Within HSE06 hybrid DFT, tetragonal Cs2US2Cl2 [I4/mmm] is found to have a computed bandgap of 2.49 eV.

Within r2SCAN + SOC, tetragonal HfTi2Bi [P4/mmm] is found to have a magnetic anisotropy energy density of -1.17 MJ/m³ and a MCA energy of -0.29 meV per magnetic atom.

Within r2SCAN with HSE06 band edges, La/InAlAs2(001) (remark: this method failed a lab check: a barrier's change between two contacts on one III–V crystal; this method failed a lab check: a barrier's change between two nitrides or other such compounds on Si or Ge) is found to have a φ_Bn of -0.01 eV.

Within r2SCAN + SOC, tetragonal Nb2FeCoIr2Zn2 [P-4m2] is found to have a magnetic anisotropy energy density of 0.35 MJ/m³ and a MCA energy of 0.12 meV per magnetic atom.

monoclinic Rb2Ho2NpSe6 [C2/m] was studied in r2SCAN+rVV10, where its size of the spin moment μ_S per neptunium atom with spin-orbit interaction, neglecting 4f moments equals 2.88 μ_B.

orthorhombic LaMnAl4 [Pmma] was studied in r2SCAN + SOC, where its orbital magnetic moment of lanthanum with spins along c equals -0.004 μ_B, its orbital magnetic moment of manganese with spins along c equals 0.024 μ_B, its La orbital moment for magnetization along the b axis equals -0.002 μ_B and its Mn orbital moment for magnetization along the b axis equals 0.011 μ_B.

The 197Au Mössbauer spectrum of triclinic La3AuS6 [P-1] was studied in r2SCAN+rVV10, where its Au Mössbauer ΔE_Q equals 2.15 mm/s, its principal EFG component V_zz at the Au site equals 19.6 ×10²¹ V/m² and its EFG asymmetry parameter η at the Au site equals 0.46.

the amorphous Ti0.8Hf0.2O1.22N0.52/Si insulator-semiconductor interface was studied in r2SCAN meta-GGA (remark: a learned potential made the glass; this method failed its lab check), where its ρ (insulator) equals 4.913 g/cm³ and its ε_∞ of the gate dielectric equals 6.006.

La3MnAl3Sn2 [P-62m] was studied in r2SCAN + SOC, where its magnetic anisotropy energy density equals 0.18 MJ/m³ and its MCA energy equals 0.25 meV per magnetic atom.

A neutral Sb vacancy in Zr5GeSb3 [P63/mcm] (Sb-rich) was studied in r2SCAN meta-GGA, where its energy of formation with atoms fixed at their unrelaxed positions equals 3.61 eV.

The 197Au Mössbauer spectrum of hexagonal UAu2 [P6/mmm] was studied in r2SCAN meta-GGA, where its Au Mössbauer ΔE_Q equals 3.72 mm/s, its principal EFG component V_zz at the Au site equals 35.0 ×10²¹ V/m² and its EFG asymmetry parameter η at the Au site equals 0.06.

Within r2SCAN meta-GGA, orthorhombic Y3NiN [Cmcm] is found to have an electronic density of states at the Fermi level N(E_F) of 0.61 per eV per atom and a γ_band of 7.20 mJ/(mol K²).